{"compound": "yttrium scandium tungsten oxide (YSc₅WO₁₂)", "space_group": "P1, no. 1", "system": "-1% (001) biaxial strain", "method": "HSE06", "calculated minimum direct band gap [eV]": 4.776}
{"compound": "intermetallic Ti₃Ni", "space_group": "Pm-3n, no. 223", "method": "PBEsol", "ΔH_f [eV per atom]": -0.22}
{"compound": "Ca₃SbBrCl₂", "space_group": "P4/mmm, no. 123", "method": "WC", "remark": "doubtful: it includes the strain energy of another functional's geometry", "E_mix (ref. Ca₃SbBr₃ and Ca₃SbCl₃, both Pm-3m) [meV per atom]": 3.570}
{"compound": "barium strontium tin telluride (BaSrSnTe₃)", "space_group": "C2/m, no. 12", "method": "PBEsol", "mean atomic volume [Å3/atom]": 36.6}
{"compound": "gallium arsenide (GaAs)", "system": "+2.4% axial strain in the [111] direction", "method": "PBEsol", "energy relative to the unstrained structure [meV per atom]": 4.832, "applied uniaxial stress (σ > 0 for tension) [GPa]": 3.046}
{"compound": "intermetallic SrZn₃Al₄", "space_group": "P4/mmm, no. 123", "method": "HSE06", "mean atomic volume [Å3/atom]": 19.7}
{"compound": "lanthanum iridium cobalt oxide (LaIrCoO₆)", "space_group": "P312, no. 149", "method": "HSE06", "mean atomic volume [Å3/atom]": 12.7}
{"compound": "lutetium scandium gold oxide (LuScAu₂O₆)", "space_group": "P2/m, no. 10", "system": "+1.5% (100) biaxial strain", "method": "PET-MAD-S 1.6 (machine-learned potential)", "remark": "without LO-TO splitting", "ω_max(Γ) [cm-1]": 734}
{"compound": "V3S2", "space_group": "I4/mmm", "system": "at 6 GPa", "method": "optB88-vdW", "mean atomic volume [Å3/atom]": 13.9}
{"compound": "Al2S2Se", "space_group": "I41md", "method": "HSE06", "ΔH_f [eV per atom]": -1.14}
{"compound": "Sb4Te4SeS3", "space_group": "P1", "method": "HSE06", "remark": "doubtful: the cells may differ in a second way, such as a distortion that only some of them made, so their differences needn't come from the stated change", "E_mix (ref. SbTeSe and SbTeS, both C2/m) [meV per atom]": -11.04}
{"compound": "2H-tantalum diselenide", "space_group": "P6₃/mmc, no. 194", "system": "+1.6% axial strain in the [1-100] direction", "method": "r2SCAN+D3(BJ)", "DOS within ~0.2 eV of E_F [states/eV per atom]": 0.786, "energy relative to the unstrained structure [meV per atom]": 2.554, "applied uniaxial stress (σ > 0 for tension) [GPa]": 2.337}
{"compound": "iridium germanide (IrGe₂)", "space_group": "P6/mmm, no. 191", "method": "r2SCAN", "DOS within ~0.2 eV of E_F [states/eV per atom]": 0.805, "relative energy E_rel (reference: Fm-3m structure) [meV per atom]": 905.3}
{"compound": "lithium yttrium lutetium sulfide (Li₂YLuS₄)", "space_group": "I-4m2, no. 119", "method": "PBEsol", "hole effective mass (harmonic mean over directions) [m_0]": 0.532, "shear modulus (VRH average) [GPa]": 40.80, "Hill-averaged Young's modulus [GPa]": 100.0, "highest Γ-point phonon frequency of the simulation cell [cm-1]": 307.4, "E_mix (ref. LiLuS₂ and LiYS₂, both I41/amd) [meV per atom]": 2.162, "Poisson's ratio ν_H in the Hill approximation": 0.226}
{"compound": "sodium lithium antimonide (Na₂LiSb)", "space_group": "F-43m, no. 216", "method": "LDA", "hole effective mass (harmonic mean over directions) [m_0]": 0.210}
{"compound": "cadmium mercury zinc sulfide (CdHg₂ZnS₄)", "space_group": "Cm, no. 8", "system": "-0.5% axial strain in the [100] direction", "method": "LDA", "mean atomic volume [Å3/atom]": 23.2}